Computed values

| Crystal | Space group | System | Functional | Remark | Result |
|---|---|---|---|---|---|
| gas-phase ion-pair formation e⁻ + SnEtCl2 → SnEtCl⁺ + Cl⁻ + e⁻ | - | - | CCSD(T)//ωB97X-D3(BJ) | not checked against measurements | Eth (thermochemical, 0 K) 7.23 eV |
| Cl_W at the (103)[010] symmetric tilt grain boundary in C11b WSi₂ | - | solute concentration at the boundary of 1 atom/1.00 nm² | PBEsol | not checked against measurements; a lower, rearranged form isn't counted | effect of solute on work of separation, per solute atom, Rice-Wang (positive = cohesion-enhancing, negative = embrittling), ground-state solute site on either fracture surface -5.44 eV |
| InGaZnO₄ in the amorphous phase | - | O atom (bonded to 2 Ga; to 2 Ga and 1 Zn without the defect; 1.84 Å from the defect) at interstitial H (charge +1; as a hydroxyl; nearest metals In at 2.5 Å, In at 2.7 Å, Ga at 2.7 Å, Ga at 2.9 Å and In at 3.1 Å) | LAK on r2SCAN geometries | such values missed their lab check; a learned potential made the glass | ¹⁷O NMR quadrupolar coupling parameter C_Q -5.84 MHz |
| aqueous H₂O₂ oxidation of the Si-C bond in a Si(OH)₃-CH₃ cluster representing low-k SiCOH | - | 3 extra explicit H2O, [etchant] = 1 M, multistep oxidation pathway | LC-ωPBE-D3(BJ)/SMD//B3LYP-D4 | this method missed its lab check | ΔG‡ at 25 °C (maximum rise in G from the reactants or any prior minimum) 199.8 kJ mol⁻¹; log10 k (Eyring, per bond, k in s⁻¹, 25 °C, 1 M etchant) -22.2 |
| complexation equilibrium [Zn(H₂O)₆]²⁺ + C₆H₅O₃⁻ ⇌ [Zn(C₆H₅O₃)(H₂O)₄]⁺ + 2 H₂O in water | - | ligand, in any protonation state: maltolate | ωB97M-V/SMD//B3LYP-D4 with no outer waters | this method missed its lab check; the method's mean absolute error on like measurements is 8.1 log units | log₁₀ K_bind (25 °C) 14.9; ΔrG⦵(25 °C) -84.8 kJ mol⁻¹ |
| clean Pt(111) surface | - | C atom (in C5H5; bonded to H and 2 C, and to Pt of the surface; one of 5 alike) of the adsorbed product of the step RuCp2 → Ru(C5H5)* + C5H5*, areal coverage of 0.94 per square nanometer | PBEsol ΔSCF on r2SCAN+rVV10 geometries | its lab check passed, but had no case like this; the program warned about the relaxation's electronic state; the product may have lower forms | binding energy of the C 1s photoemission line (zero at the Fermi level, calibrated using one measured line) 284.44 eV |
| acid dissociation [PtCl₃(OH)(H₂O)₂] ⇌ [PtCl₃(OH)₂(H₂O)]⁻ + H⁺ in water | - | - | LC-ωPBE-D3(BJ)/SMD//B3LYP-D4 with no outer waters and a literature proton hydration energy | the same calculation in ωB97M-V/SMD missed its lab check; the method's mean absolute error on like measurements is 4.1 log units; a species may have a lower form | −log Ka at 25 °C 2.5 |
| Ta₂AlC | P6₃/mmc, #194 | H interstitial defect, ground-state configuration, H adjacent to 3 Al and 2 Ta | r²SCAN | - | partial charge on hydrogen from Bader analysis -0.86 e; H Bader volume 7.1 Å3 |
| cation–anion co-doped tetragonal HfO₂ (P42/nmc) with Ta on 6.25% of cation sites and N on 3.12% of anion sites | - | zero pressure, one Hf₃₀Ta₂O₆₂N₂ SQS | HSE06 on r2SCAN+rVV10 geometries | not checked against measurements; the tetragonal cell is distorted, and is tetragonal only on average | calculated VBM–CBM gap (counting any defect levels) 5.37 eV |
| amorphous Ga2O3 | - | O atom (bonded to 3 Ga; 3.30 Å from the defect) at an O vacancy holding one H (charge -1; as H on metal; the missing O was bonded to 3 Ga; nearest metals Ga at 1.3 Å, Ga at 1.8 Å, Ga at 2.5 Å, Ga at 3.0 Å and Ga at 3.1 Å) | LAK on r2SCAN geometries | such values missed their lab check; a learned potential made the glass; metals trap two of the electrons, and in HSE06 such forms are almost never as stable as charge +1 | ¹⁷O NMR quadrupolar coupling parameter C_Q 4.93 MHz |
| the reaction cyclo[C(CH2CH3)(SiI2)CHCHCHCH]* → cyclo[C(CH2CH3)(SiI)CHCHCHCH]* + I* on Si-terminated IrSi(011) (axes b < a < c) | - | - | rev-vdW-DF2 | - | Si–I distance in the transition state, breaking bond 3.13 Å; magnitude of the imaginary vibrational wavenumber at the saddle point, slab kept rigid 22 cm⁻¹; net Bader charge of the adsorbate at the transition state -0.70 e; zero-point vibrational energy correction to the forward reaction barrier -0.01 eV |
| amorphous In-Ga oxide (In:Ga = 3:1) | - | O atom (bonded to 4 In; 2.75 Å from the defect) at an O vacancy (charge +2; the missing O was bonded to 4 In; nearest metals In at 2.3 Å, In at 2.3 Å, In at 2.5 Å, In at 3.0 Å and In at 3.2 Å) | HSE06 on r2SCAN geometries | such values missed their lab check; a learned potential made the glass; includes a lasting rearrangement of the glass | ¹⁷O NMR quadrupolar coupling parameter C_Q -2.27 MHz |
| interstitial H near the a-Al₂O₃/a-SiO₂ interface | - | depth of 4.9 Å in amorphous Al₂O₃ from interface 2, 1 O neighbor(s) in charge state +1, 2 Al neighbor(s) in charge state -1 | TASK | one site in one model; shallow levels aren't counted; includes a wider rearrangement of the stack | equilibrium charge state for EF = E_VBM of a-Al₂O₃ 1 e; q(EF = E_CBM), a-Al₂O₃ -1 e |
| titanium at the coincidence-site-lattice interface between rhodium (111) and titanium-terminated TiN(111) | - | solute coverage 1 atom per 1.00 nm², 16:13 coincidence cell, 13.9° rotation, TiN strained -0.4% and -0.4% | RPBE | not checked against measurements; an idealized interface, with no sites tried inside the TiN | solute segregation energy to the lowest-energy site from a substitutional site in bulk Rh (negative if bound) 0.13 eV |
| perovskite superlattice with SrTiO₃ and SrHfO₃ layered parallel to the (111) plane | - | 2 and 2 cation planes in turn, stress-free, space group Pc, pseudocubic axes a ≤ b ≤ c | LDA | not checked against measurements | length of lattice vector a 3.941 Å; cell length b 3.954 Å; lattice constant c 3.954 Å; Vf.u. 61.59 Å3; average cation–anion–cation bond angle between linked octahedra 161.5 degrees; largest cell-angle deviation Δθ_max from 90° 0.2 degrees |
| a free-standing (001) film of 8 cation layers cut from polar orthorhombic (Pca21) HfO2 | - | polar axis c, with 2 H2O taken up on each face and 1 × (H⁺ taken off on the positive face and H⁺ added on the negative face) per 26 Å² cell | r2SCAN+rVV10 | not checked against measurements | ECN of cation layer 1 from the P+ surface 6.8; ECN of cation layer 2 from the P+ surface 6.8; ECN of cation layer 3 from the P+ surface 6.8; ECN of cation layer 4 from the P+ surface 6.8; ECN of cation layer 5 from the P+ surface 6.8; ECN of cation layer 6 from the P+ surface 6.8 |